Calculated properties

| formula | space group | functional | formation energy from the elements [eV/atom] |
|---|---|---|---|
| orthorhombic MgRu₆Ga₅ | Immm | r2SCAN | -0.27 |
| tetragonal Zr₃Cu₄Si₆ | I4/mmm | r2SCAN | -0.54 |
| monoclinic MnPaP₂N₆ | C2/c | r2SCAN | -0.96 |
| tetragonal CaInSb | I4/mmm | r2SCAN+rVV10 | -0.68 |
| tetragonal LaAuGa₃ | I-4m2 | r2SCAN | -0.70 |
| orthorhombic SrIrAs₂ | Cmcm | r2SCAN | -0.82 |
| Rh2Se | Cmcm | r2SCAN+rVV10 | -0.22 |
| rhombohedral Ba₂Nb₃WO₁₂ | R-3m | r2SCAN+U | -2.93 |
| Sc2RuPdC | P4/mmm | r2SCAN | -0.61 |
| orthorhombic RhSbTe | Pca2₁ | r2SCAN | -0.56 |
| tetragonal LaPtP | I4₁md | r2SCAN | -1.55 |
| monoclinic BaS₂F₁₀ | C2/c | r2SCAN+rVV10 | -2.30 |
| monoclinic TlSr(CO₃)₂ | C2/c | r2SCAN | -1.76 |
| orthorhombic Bi₂MoO₆ | Pbca | r2SCAN | -1.69 |
| rhombohedral Ni₂Cu₆Au | R-3m | r2SCAN | 0.10 |
| hexagonal Gd₂Co₁₂P₇ | P-6 | r2SCAN | -0.71 |